α-cristobalite SiO2(101) with 4.9 single silanols per nm², band of the rock of CH3 bonded to Si (mixed with the antisymmetric Si-C stretch of CH3 bonded to Si; the 3rd highest in wavenumber of 3 such; 2 modes per cell) at the reacting site before the step O-SiMe3* + MoO2Cl2 → O-MoO2Cl* + SiMe3Cl (earlier: SiMe3(NMe2) binds at O-H and loses NMe2 as HNMe2), 1.6 nm² cell by r²SCAN+rVV10 (remark: not checked against measurements; less sure, as it couples to atoms that were held) → integrated IR absorption intensity per cell, polarised along the surface normal 0.1 km/mol